Calculated properties

[DFT-PBE] Au2Th (P6/mmm), (0001)-oriented surface: work function = 3.99 eV
[DFT-r2SCAN] Ta2Sb (P4/nmm), (001)-oriented surface: work function = 4.53 eV
[DFT-r2SCAN] RuAcSi3 (I4mm), (100)-oriented surface: work function = 3.76 eV
[DFT-r2SCAN] alpha-Ti (P63/mmc), (10-12) surface: work function = 3.51 eV; vs experimental value: Ti (P63/mmc): work function 4.3 eV (approximate value)